r2SCAN on r2SCAN+rVV10 geometries predicts that a slab model of the orthorhombic Pca21 HfO2 (001) surface (free-standing, 6 cation layers) (polar axis c, 1×2 cell, with 2 × (OH⁻ added on the positive face and H⁺ added on the negative face), doped with 1 Nb for Hf and 1 N for O per 52 Å² cell, dopants in the middle layers) (remark: not checked against measurements) has a solution energy (taking up monoclinic NbON and giving off monoclinic HfO2) of 0.547 eV per Nb.